Relaxed structures from a DFT study of a Si dangling bond (backed by three N) near the interface of SiO2 on Si3N4

They can include metastable forms and reference structures, such as a clean host or a free molecule. Learned potentials proposed many of the starting structures, and made any amorphous part.

A reaction's end (H11N81O75Si97, charge +1, net moment 1 μB), relaxed in r2SCAN:
264
Lattice="11.3 0 0 0 11.3 0 0.0291 0.0511 25.4063" pbc="T T T"
O 6.302 10.147 0.13
Si 6.871 8.627 0.229
N 1.795 6.471 0.328
Si 3.214 9.735 0.298
O 10.505 10.589 0.315
O 8.998 5.897 0.363
N 10.719 7.866 0.416
Si 9.631 2.253 0.678
O 4.991 5.927 0.783
N 4.186 8.367 0.801
O 11.083 2.946 0.934
N 1.674 9.269 0.865
Si 1.154 2.015 1.049
Si 6.122 4.803 1.073
N 3.775 11.15 1.083
N 8.301 3.097 1.283
Si 3.479 3.829 1.313
Si 5.51 10.915 1.275
Si 10.012 6.617 1.395
N 6.266 1.042 1.616
O 2.556 2.539 1.667
N 5.088 3.516 1.72
N 9.264 0.869 1.824
N 6.629 7.968 1.818
Si 1.528 6.13 1.947
Si 10.62 11.124 1.875
N 11.207 5.507 1.99
Si 7.776 1.596 2.071
N 0.678 0.881 2.213
N 2.72 4.965 2.329
N 7.108 5.285 2.424
Si 5.03 8.416 2.357
Si 1.302 9.19 2.562
Si 5.519 2.161 2.72
Si 8.035 3.895 2.791
N 5.205 10.053 2.795
Si 7.396 6.928 2.936
N 9.153 7.108 2.891
H 10.269 9.049 2.931
N 10.981 9.769 2.851
Si 3.757 11.017 2.876
N 1.476 7.54 3.064
N 7.077 2.55 3.412
Si 10.982 4.61 3.438
H 3.63 6.872 3.445
N 2.383 10.178 3.506
N 4.306 1.264 3.631
N 0.882 3.424 3.737
N 9.494 3.842 3.727
N 4.401 7.48 3.673
Si 0.708 1.694 3.82
Si 2.386 4.24 3.839
H 9.717 1.841 4.065
N 10.465 1.285 4.448
Si 9.659 6.714 4.523
N 11.162 5.989 4.636
N 6.827 7.376 4.575
N 2.416 5.664 4.73
Si 1.34 6.914 4.706
N 1.954 1.137 4.906
N 3.435 3.518 4.99
Si 3.522 1.855 5.097
N 8.442 5.543 5.112
Si 5.241 7.199 5.137
Si 1.889 10.711 5.085
H 7.425 2.447 5.197
Si 9.037 4.008 5.443
N 0.323 10.403 5.67
Si 10.279 0.306 5.771
N 9.268 7.77 5.846
Si 7.787 6.833 5.912
N 8.074 2.695 5.959
Si 3.308 4.978 5.952
N 4.866 5.661 6.016
N 1.845 7.694 6.205
N 3.066 10.137 6.238
N 8.918 10.674 6.272
H 10.866 4.98 6.353
H 5.556 10.667 6.414
N 5.058 8.268 6.542
N 10.18 4.291 6.647
N 4.171 1.525 6.687
Si 3.346 8.513 6.781
Si 9.295 9.073 6.886
Si 4.281 11.121 6.959
N 10.729 0.847 7.315
N 2.278 5.159 7.372
Si 5.796 5.262 7.419
N 7.004 6.548 7.394
Si 0.36 10.638 7.37
Si 7.472 2.486 7.543
N 6.063 3.534 7.642
Si 1.822 6.782 7.725
Si 7.983 10.888 7.739
Si 6.323 8.128 7.817
N 7.693 9.156 7.754
N 6.803 0.862 7.92
N 10.76 9.288 7.955
N 1.633 0.208 8.147
Si 4.669 2.549 8.077
Si 10.243 3.802 8.24
N 0.575 3.157 8.288
N 3.16 7.678 8.319
Si 0.528 1.492 8.405
N 8.925 2.715 8.519
Si 1.952 4.058 8.632
N 4.227 10.832 8.701
N 4.909 5.526 8.844
N 3.261 3.081 8.887
N 0.58 6.944 8.941
Si 5.667 0.383 9.223
N 8.872 11.162 9.194
Si 0.248 8.602 9.29
Si 4.281 6.987 9.425
N 5.604 8.132 9.446
Si 2.6 10.967 9.428
Si 9.413 1.459 9.587
N 10.189 4.887 9.586
H 5.28 4.964 9.603
N 5.104 1.863 9.711
N 1.708 9.538 9.867
N 11.093 1.261 9.977
H 9.429 4.687 10.221
N 1.697 4.826 10.173
Si 0.235 5.739 10.194
N 6.461 10.653 10.312
Si 3.572 2.292 10.419
N 2.424 0.982 10.677
Si 8.053 11.188 10.675
Si 5.762 9.18 10.757
N 10.91 8.693 10.889
N 8.446 1.572 10.998
N 3.867 6.478 11.031
Si 0.663 0.856 11.376
Si 2.919 5.008 11.352
Si 1.195 9.212 11.465
H 7.766 8.09 11.642
N 3.672 3.471 11.716
N 11.151 6.242 11.85
Si 10.019 7.566 11.804
O 7.029 8.706 11.909
N 4.486 9.16 11.927
N 8.713 10.729 12.226
Si 3.766 7.609 12.32
N 0.958 10.668 12.285
N 2.04 7.996 12.395
Si 9.102 1.165 12.502
N 10.793 1.585 12.608
O 2.229 5.405 12.786
O 5.628 4.732 12.932
Si 1.153 6.603 12.95
N 6.095 11.046 13.034
Si 7.465 9.996 13.073
Si 4.537 3.536 13.254
Si 4.607 10.238 13.335
N 9.629 8.203 13.351
H 10.137 9.071 13.511
O 3.272 11.134 13.524
O 5.42 2.232 13.574
O 8.055 1.59 13.698
O 7.472 6.785 13.844
N 4.671 7.043 13.751
Si 1.707 10.743 13.814
Si 6.031 5.955 13.913
Si 6.508 1.143 13.973
Si 0.132 1.887 14.148
O 1.235 3.058 14.172
O 0.826 6.879 14.521
O 0.908 0.548 14.639
O 3.628 3.744 14.624
Si 8.427 7.94 14.557
O 1.558 9.408 14.677
N 7.573 9.443 14.679
N 4.847 9.53 14.904
O 10.28 2.213 15.208
O 6.271 5.167 15.314
Si 4.521 7.896 15.253
Si 2.267 3.28 15.422
O 6.365 0.52 15.478
Si 1.536 8.008 15.473
Si 6.261 10.184 15.674
O 3.055 7.59 15.834
O 9.118 7.746 15.987
O 2.442 1.858 16.237
O 5.66 7.39 16.317
O 1.532 4.35 16.446
Si 6.355 5.959 16.724
Si 10.25 1.997 16.81
O 10.511 5.775 16.826
O 0.816 8.235 16.885
O 8.751 1.553 17.14
O 0.091 0.954 17.253
Si 9.32 6.769 17.269
O 6.135 9.941 17.268
Si 1.698 0.889 17.372
Si 0.228 4.657 17.414
O 7.836 6.093 17.367
O 1.977 10.566 17.471
O 10.598 3.356 17.575
O 5.462 5.112 17.721
Si 1.22 9.254 18.105
O 4.679 2.78 18.357
Si 7.975 1.784 18.534
O 7.274 3.246 18.571
Si 5.828 10.767 18.648
O 6.837 0.693 18.686
O 2.258 1.571 18.732
Si 5.795 3.899 18.727
O 9.696 7.497 18.673
O 11.092 9.71 18.724
O 4.372 0.154 18.773
O 0.62 5.118 18.895
Si 3.825 1.642 19.136
O 2.096 8.399 19.19
Si 9.992 8.848 19.552
O 9.059 1.489 19.685
O 8.564 9.566 19.766
O 6.038 9.836 19.956
O 5.733 4.618 20.163
O 3.839 6.56 20.199
Si 0.75 4.977 20.504
Si 2.513 7.472 20.481
O 3.938 2.117 20.671
O 1.853 3.812 20.717
O 1.321 6.446 20.94
Si 7.386 9.838 20.866
O 10.627 8.749 21.05
Si 4.841 5.612 21.078
Si 8.98 0.994 21.227
O 10.661 4.549 21.279
Si 3.143 3.245 21.513
O 7.679 11.328 21.486
O 10.255 0.07 21.586
O 2.896 8.464 21.712
O 8.961 2.415 22.008
O 4 4.545 21.971
O 5.804 6.538 21.962
O 7.295 8.708 22.019
Si 10.853 9.97 22.13
Si 10.046 3.55 22.447
O 1.131 10.277 22.359
O 2.666 2.451 22.811
Si 6.819 7.397 22.872
O 11.284 2.667 22.975
Si 2.197 9.214 22.953
O 8.098 6.477 23.272
O 10.133 9.473 23.484
Si 1.402 2.924 23.668
O 9.337 4.318 23.692
O 1.444 4.609 23.732
O 1.277 8.151 23.775
O 3.673 6.543 23.987
O 3.227 9.833 24.054
Si 8.332 5.353 24.43
N 6.111 7.783 24.383
Si 2.535 5.499 24.56
H 9.537 1.813 24.715
O 1.494 1.866 24.896
O 6.916 4.762 25.01
Si 4.699 7.166 25.119
Si 9.961 9.271 25.073
O 3.351 4.234 25.172
O 8.443 8.884 25.338
Si 1.075 7.991 25.366

A reaction's end (H11N81O75Si97, charge +1, net moment 1 μB), relaxed in r2SCAN:
264
Lattice="11.3 0 0 0 11.3 0 0.0291 0.0511 25.4063" pbc="T T T"
O 6.308 10.134 0.14
Si 6.877 8.615 0.238
N 1.805 6.468 0.333
Si 3.214 9.725 0.302
O 10.511 10.58 0.309
O 8.994 5.89 0.381
N 10.723 7.859 0.427
Si 9.644 2.236 0.663
O 4.992 5.93 0.8
N 4.192 8.362 0.816
O 11.083 2.947 0.939
N 1.675 9.262 0.872
Si 1.154 2.013 1.051
Si 6.114 4.798 1.071
N 3.774 11.139 1.091
N 8.302 3.072 1.247
Si 3.479 3.822 1.316
Si 5.504 10.901 1.275
Si 10.023 6.607 1.399
N 6.256 1.032 1.602
O 2.554 2.536 1.677
N 5.088 3.509 1.724
N 9.27 0.857 1.835
N 6.642 7.962 1.84
Si 10.631 11.11 1.865
Si 7.769 1.576 2.04
N 11.222 5.511 1.995
Si 1.547 6.134 1.952
N 0.668 0.884 2.22
N 2.729 4.961 2.334
N 7.115 5.265 2.424
Si 5.036 8.408 2.372
Si 1.312 9.187 2.568
Si 5.519 2.15 2.717
Si 8.04 3.867 2.746
N 5.21 10.046 2.803
Si 7.41 6.903 2.932
N 9.16 7.071 2.927
H 10.273 9.044 2.924
N 10.985 9.764 2.853
Si 3.76 11.012 2.884
N 1.495 7.539 3.069
N 7.091 2.533 3.388
Si 10.992 4.625 3.438
H 3.69 6.83 3.466
N 2.384 10.179 3.51
N 4.31 1.26 3.634
N 0.88 3.435 3.748
N 9.48 3.879 3.701
N 4.444 7.463 3.697
Si 0.705 1.701 3.829
Si 2.396 4.242 3.846
H 9.688 1.541 3.862
N 10.458 1.321 4.473
Si 9.702 6.741 4.559
N 6.876 7.236 4.608
N 2.445 5.669 4.731
N 11.19 5.995 4.65
Si 1.377 6.923 4.715
N 1.95 1.141 4.907
N 3.437 3.516 4.995
Si 3.524 1.853 5.106
Si 1.894 10.71 5.094
H 7.399 2.39 5.195
Si 5.261 7.156 5.175
N 8.552 5.518 5.286
Si 9.049 3.891 5.398
N 0.331 10.394 5.675
Si 10.286 0.298 5.775
N 9.282 7.785 5.871
N 8.045 2.653 5.952
Si 3.313 4.973 5.968
N 4.877 5.641 6.046
Si 7.824 6.839 6
N 1.867 7.705 6.203
N 3.083 10.142 6.232
H 10.925 4.893 6.278
N 8.918 10.681 6.277
H 5.558 10.664 6.429
N 5.091 8.259 6.543
N 10.213 4.236 6.599
N 4.178 1.529 6.685
Si 3.371 8.522 6.784
Si 9.309 9.098 6.92
Si 4.286 11.128 6.975
N 10.746 0.861 7.295
N 2.272 5.172 7.368
N 7.01 6.546 7.446
Si 0.372 10.644 7.378
Si 5.794 5.258 7.468
Si 7.451 2.473 7.555
N 6.06 3.534 7.657
Si 1.833 6.804 7.736
N 7.706 9.159 7.761
Si 7.983 10.9 7.761
N 6.793 0.864 7.926
Si 6.335 8.138 7.882
N 10.766 9.3 7.961
Si 4.66 2.543 8.093
N 1.636 0.22 8.153
N 0.557 3.183 8.245
Si 10.228 3.811 8.256
N 3.182 7.689 8.313
Si 0.526 1.501 8.404
N 8.916 2.727 8.499
Si 1.952 4.078 8.634
N 4.216 10.841 8.702
N 3.241 3.077 8.879
N 4.895 5.534 8.875
N 0.591 6.964 8.938
N 8.886 11.185 9.195
Si 5.657 0.371 9.251
Si 0.245 8.617 9.313
Si 2.596 10.972 9.448
Si 4.293 7.018 9.457
N 5.614 8.149 9.479
Si 9.4 1.485 9.606
N 10.194 4.906 9.557
H 5.257 4.978 9.643
N 5.087 1.863 9.712
N 1.697 9.55 9.874
N 11.093 1.311 9.97
H 9.337 4.906 10.093
N 1.685 4.824 10.168
Si 0.238 5.761 10.204
N 6.473 10.649 10.299
Si 3.559 2.302 10.431
N 2.41 0.997 10.679
Si 8.054 11.188 10.69
N 10.896 8.697 10.893
Si 5.861 9.148 10.863
N 8.432 1.595 10.994
N 3.837 6.503 11.04
H 8.782 7.069 11.04
Si 0.645 0.878 11.389
Si 2.908 5.026 11.363
Si 1.167 9.223 11.478
N 3.662 3.487 11.714
N 11.15 6.262 11.834
Si 9.958 7.558 11.774
O 7.04 8.752 11.94
N 4.455 9.19 11.916
N 8.703 10.768 12.243
Si 3.752 7.651 12.329
N 0.939 10.689 12.282
N 2.021 8.018 12.406
Si 9.076 1.184 12.511
N 10.779 1.615 12.602
O 2.206 5.415 12.785
O 5.604 4.757 12.924
Si 1.132 6.62 12.945
Si 7.432 9.951 13.018
N 6.082 11.078 13.037
Si 4.53 3.554 13.263
N 9.61 8.176 13.328
Si 4.602 10.262 13.328
H 10.192 8.982 13.539
O 3.251 11.143 13.53
O 5.408 2.256 13.593
O 8.038 1.646 13.694
N 4.648 7.065 13.754
Si 1.69 10.758 13.814
Si 6.007 5.976 13.915
O 7.455 6.768 13.894
Si 6.501 1.156 13.974
Si 0.114 1.907 14.145
O 1.213 3.082 14.178
O 0.815 6.885 14.521
Si 8.411 7.953 14.534
O 0.894 0.571 14.635
O 3.605 3.763 14.621
O 1.506 9.428 14.681
N 7.566 9.455 14.662
N 4.841 9.558 14.906
O 10.263 2.222 15.211
O 6.191 5.169 15.321
Si 4.509 7.928 15.252
Si 2.252 3.295 15.422
O 6.379 0.539 15.484
Si 1.517 8.023 15.467
Si 6.279 10.197 15.65
O 3.039 7.628 15.832
O 9.124 7.774 15.968
O 2.433 1.871 16.235
O 5.631 7.409 16.33
O 1.521 4.359 16.457
Si 6.329 5.977 16.715
Si 10.242 2.003 16.809
O 10.5 5.787 16.824
O 0.804 8.239 16.89
O 8.75 1.547 17.154
Si 9.305 6.791 17.238
O 0.087 0.967 17.258
O 7.824 6.107 17.331
O 6.156 9.957 17.256
Si 1.694 0.898 17.366
Si 0.209 4.667 17.411
O 1.971 10.574 17.474
O 10.581 3.366 17.577
O 5.468 5.139 17.753
Si 1.214 9.259 18.1
O 4.686 2.791 18.36
Si 7.974 1.789 18.542
O 7.28 3.255 18.582
Si 5.832 10.77 18.63
O 6.835 0.702 18.716
O 2.261 1.578 18.727
Si 5.802 3.909 18.732
O 9.675 7.508 18.659
O 11.091 9.717 18.733
O 4.375 0.159 18.761
O 0.6 5.121 18.9
Si 3.829 1.646 19.123
O 2.09 8.402 19.194
Si 9.983 8.848 19.54
O 9.056 1.497 19.702
O 8.563 9.576 19.776
O 6.031 9.837 19.947
O 5.732 4.607 20.183
O 3.839 6.562 20.206
Si 0.74 4.978 20.501
Si 2.508 7.47 20.474
O 3.931 2.116 20.666
O 1.834 3.806 20.726
O 1.321 6.442 20.944
Si 7.374 9.842 20.86
O 10.617 8.744 21.045
Si 4.836 5.607 21.081
Si 8.968 0.991 21.235
O 10.653 4.551 21.294
Si 3.134 3.241 21.504
O 7.669 11.324 21.5
O 10.243 0.067 21.607
O 2.89 8.458 21.716
O 8.953 2.409 22.03
O 3.982 4.547 21.975
O 5.797 6.524 21.983
O 7.279 8.708 22.02
Si 10.842 9.96 22.123
O 1.119 10.269 22.373
Si 10.039 3.546 22.451
O 2.663 2.448 22.811
Si 6.817 7.395 22.87
O 11.276 2.664 22.99
Si 2.19 9.206 22.952
O 8.102 6.483 23.285
O 10.125 9.452 23.483
Si 1.401 2.919 23.665
O 9.337 4.312 23.709
O 1.442 4.602 23.748
O 1.274 8.142 23.781
O 3.679 6.54 23.995
O 3.224 9.818 24.061
Si 8.333 5.353 24.434
N 6.118 7.773 24.397
Si 2.541 5.493 24.56
H 9.567 1.768 24.711
O 1.496 1.864 24.901
O 6.914 4.765 25.017
Si 4.702 7.163 25.125
Si 9.964 9.259 25.068
O 3.363 4.233 25.176
Si 1.079 7.984 25.37
O 8.451 8.878 25.367

A reaction's end (H11N81O75Si97, charge +1, net moment 1 μB), relaxed in r2SCAN:
264
Lattice="11.3 0 0 0 11.3 0 0.0291 0.0511 25.4063" pbc="T T T"
O 6.302 10.14 0.129
Si 6.871 8.62 0.229
N 1.798 6.473 0.332
Si 3.219 9.733 0.304
O 10.508 10.587 0.317
O 8.998 5.901 0.367
N 10.721 7.865 0.419
Si 9.636 2.25 0.678
O 4.992 5.923 0.782
N 4.19 8.364 0.803
O 11.091 2.943 0.927
N 1.678 9.269 0.87
Si 1.161 2.013 1.048
Si 6.125 4.801 1.076
N 3.78 11.148 1.087
N 8.307 3.097 1.281
Si 3.482 3.829 1.317
Si 5.515 10.912 1.276
Si 10.014 6.617 1.402
N 6.271 1.04 1.613
O 2.561 2.537 1.671
N 5.091 3.513 1.72
N 9.268 0.868 1.824
N 6.631 7.962 1.819
Si 10.625 11.124 1.878
N 11.21 5.506 1.992
Si 1.532 6.131 1.953
Si 7.78 1.595 2.069
N 0.683 0.88 2.212
N 2.723 4.965 2.332
N 7.111 5.283 2.426
Si 5.034 8.413 2.363
Si 1.308 9.19 2.567
Si 5.523 2.158 2.721
Si 8.04 3.893 2.79
N 5.211 10.051 2.796
Si 7.399 6.925 2.942
N 9.155 7.107 2.896
H 10.274 9.05 2.94
N 10.986 9.769 2.853
Si 3.763 11.016 2.881
N 1.482 7.54 3.069
N 7.082 2.548 3.409
Si 10.986 4.611 3.442
H 3.632 6.876 3.459
N 2.389 10.178 3.509
N 4.312 1.262 3.634
N 0.885 3.423 3.739
N 9.496 3.842 3.727
N 4.407 7.482 3.682
Si 0.714 1.693 3.822
Si 2.39 4.239 3.843
H 9.723 1.842 4.067
N 10.469 1.281 4.446
Si 9.663 6.713 4.53
N 11.167 5.99 4.638
N 6.832 7.375 4.581
N 2.421 5.663 4.734
Si 1.347 6.914 4.713
N 1.96 1.137 4.907
N 3.441 3.518 4.992
Si 3.528 1.855 5.102
N 8.446 5.542 5.119
Si 5.247 7.202 5.149
Si 1.896 10.71 5.089
H 7.416 2.448 5.199
Si 9.036 4.004 5.443
N 0.329 10.402 5.669
Si 10.283 0.304 5.772
Si 7.791 6.832 5.92
N 9.271 7.769 5.851
N 8.066 2.695 5.959
Si 3.315 4.978 5.956
N 4.873 5.66 6.024
N 1.855 7.693 6.211
N 3.073 10.137 6.242
H 10.877 4.964 6.34
N 8.921 10.675 6.274
H 5.561 10.668 6.419
N 10.192 4.275 6.636
N 5.067 8.267 6.557
N 4.176 1.526 6.692
Si 3.355 8.515 6.791
Si 9.297 9.074 6.89
Si 4.287 11.121 6.967
N 10.737 0.847 7.312
N 2.288 5.159 7.377
Si 5.798 5.263 7.431
N 7.01 6.545 7.404
Si 0.365 10.636 7.37
Si 7.47 2.483 7.547
N 6.064 3.534 7.657
Si 1.831 6.783 7.732
Si 7.987 10.888 7.745
Si 6.333 8.126 7.844
N 7.7 9.155 7.758
N 6.803 0.86 7.932
N 10.765 9.286 7.951
Si 4.675 2.541 8.089
N 1.635 0.203 8.154
Si 10.253 3.795 8.231
N 0.586 3.154 8.283
N 3.166 7.682 8.329
Si 0.533 1.49 8.405
N 8.928 2.716 8.509
Si 1.96 4.056 8.632
N 4.227 10.83 8.706
N 3.268 3.08 8.895
N 4.908 5.53 8.856
N 0.587 6.944 8.943
Si 5.67 0.366 9.243
N 8.885 11.164 9.192
Si 0.246 8.6 9.288
Si 4.293 7 9.437
Si 2.602 10.959 9.435
N 5.619 8.132 9.473
Si 9.411 1.467 9.585
N 10.204 4.87 9.578
H 5.281 4.967 9.612
N 5.102 1.851 9.725
N 1.702 9.537 9.875
N 11.091 1.271 9.977
N 1.7 4.824 10.172
H 9.387 4.762 10.163
Si 0.237 5.735 10.193
N 6.474 10.64 10.325
Si 3.567 2.282 10.423
N 2.419 0.977 10.686
Si 8.064 11.184 10.673
Si 5.838 9.141 10.825
N 10.897 8.691 10.881
N 8.438 1.582 10.987
N 3.864 6.485 11.044
Si 0.652 0.866 11.376
Si 2.912 5.012 11.355
Si 1.168 9.218 11.466
N 3.65 3.465 11.727
N 11.157 6.239 11.845
Si 9.986 7.541 11.757
N 4.468 9.168 11.929
O 7.036 8.733 11.962
N 8.707 10.761 12.243
Si 3.731 7.638 12.31
N 0.929 10.675 12.287
N 2.016 8.009 12.408
Si 9.082 1.19 12.499
N 10.779 1.607 12.608
H 7.252 7.519 12.745
O 2.23 5.416 12.793
Si 1.138 6.604 12.95
O 5.586 4.716 12.961
Si 7.422 10.006 13.015
N 6.067 11.081 13.048
Si 4.485 3.519 13.269
N 9.671 8.214 13.332
Si 4.592 10.249 13.328
H 10.118 9.129 13.385
O 3.246 11.122 13.544
O 5.385 2.243 13.627
O 7.419 6.896 13.564
O 8.031 1.637 13.689
N 4.638 7.055 13.77
Si 1.676 10.746 13.814
Si 5.962 5.969 13.879
Si 6.497 1.162 13.983
Si 0.115 1.902 14.146
O 1.219 3.075 14.182
O 0.815 6.867 14.528
Si 8.497 8.048 14.541
O 0.894 0.565 14.638
O 3.604 3.77 14.65
O 1.499 9.417 14.682
N 7.582 9.473 14.66
N 4.858 9.54 14.905
O 10.269 2.226 15.218
O 6.534 5.343 15.247
Si 4.497 7.923 15.274
Si 2.24 3.291 15.439
O 6.382 0.536 15.493
Si 1.501 8.015 15.47
Si 6.267 10.204 15.67
O 3.027 7.628 15.841
O 9.031 7.643 15.967
O 2.427 1.868 16.246
O 5.61 7.392 16.352
O 1.502 4.356 16.466
Si 6.377 5.995 16.728
Si 10.242 1.985 16.815
O 10.457 5.749 16.856
O 0.778 8.232 16.886
O 8.749 1.524 17.146
O 0.084 0.94 17.25
Si 9.289 6.753 17.317
O 6.153 9.938 17.264
Si 1.689 0.88 17.367
Si 0.2 4.646 17.438
O 1.974 10.556 17.449
O 5.453 4.998 17.539
O 7.788 6.137 17.508
O 10.586 3.335 17.603
Si 1.207 9.256 18.096
O 4.664 2.747 18.342
Si 7.97 1.769 18.536
O 7.264 3.229 18.547
Si 5.83 10.751 18.649
O 6.828 0.684 18.7
O 2.25 1.543 18.736
Si 5.78 3.877 18.656
O 9.71 7.53 18.672
O 11.09 9.738 18.724
O 4.367 0.126 18.771
O 0.598 5.124 18.909
Si 3.817 1.614 19.134
O 2.078 8.403 19.184
Si 9.999 8.876 19.561
O 9.048 1.493 19.695
O 8.568 9.581 19.775
O 5.719 4.688 20.042
O 6.042 9.82 19.958
O 3.831 6.588 20.185
Si 0.751 4.981 20.516
Si 2.501 7.487 20.481
O 3.936 2.102 20.664
O 1.861 3.82 20.712
O 1.321 6.451 20.946
Si 7.386 9.84 20.876
Si 4.85 5.631 21.031
O 10.641 8.764 21.052
Si 8.974 0.999 21.238
O 10.665 4.551 21.293
Si 3.155 3.246 21.499
O 7.672 11.331 21.495
O 10.25 0.075 21.594
O 2.885 8.482 21.708
O 4.042 4.537 21.92
O 5.819 6.536 21.931
O 8.963 2.419 22.019
O 7.302 8.707 22.024
Si 10.856 9.981 22.143
O 1.131 10.293 22.377
Si 10.053 3.549 22.461
O 2.684 2.47 22.809
Si 6.822 7.389 22.867
O 11.297 2.665 22.976
Si 2.196 9.223 22.962
O 8.098 6.466 23.269
O 10.13 9.472 23.488
Si 1.415 2.93 23.668
O 9.348 4.316 23.705
O 1.45 4.615 23.725
O 1.279 8.155 23.779
O 3.676 6.539 23.985
O 3.233 9.834 24.058
Si 8.335 5.351 24.436
N 6.111 7.776 24.379
Si 2.536 5.501 24.564
H 9.541 1.808 24.716
O 1.511 1.87 24.894
O 6.918 4.76 25.012
Si 4.7 7.163 25.12
Si 9.961 9.269 25.079
O 3.347 4.233 25.175
O 8.443 8.879 25.338
Si 1.077 7.993 25.371
